Calculated properties

PBE run on ordered Si0.5Ge0.5 [Pm], neutral Si vacancy (site 2 of 4), 32-atom cell, Ge-rich finished: defect formation energy = 2.48 eV
PBE run on NaY2ScS4 [C2/m], (010)-oriented surface, 5.8 Å film finished: surface energy = 0.95 J/m²
PBE run on InN (remark: doubtful: it includes the strain energy of another functional's geometry) finished: energy of formation = 0.00 eV per atom [measured: formation enthalpy -4.8 kcal/mol (298 K)]
LDA run on ordered W0.5Mo0.5N [P3m1], Ti on the W site (site 2 of 2), 1 in 8 (remark: doubtful: it includes the strain energy of another functional's geometry) finished: substitution energy = -2.96 eV
r²SCAN run on Ta2TiVSi8 [Cm] (remark: doubtful: it includes the strain energy of another functional's geometry) finished: energy of formation = -0.31 eV per atom
LDA run on NbSeSBr2 [P-1], two-dimensional structure, 1 layer (remark: doubtful: it includes the strain energy of another functional's geometry) finished: energy of formation = -1.08 eV per atom
PET-OMAD-S (machine-learned potential) run on ordered Hg0.5Zn0.5Se0.5Te0.5 [P3m1] finished: energy of formation = -0.29 eV per atom
MACE-MPA-0 (machine-learned potential) run on ordered Sn0.5Ge0.25Si0.25O2 [Imm2] finished: shear modulus (Hill average) = 94.00 GPa, Young's modulus (Hill average) = 242.3 GPa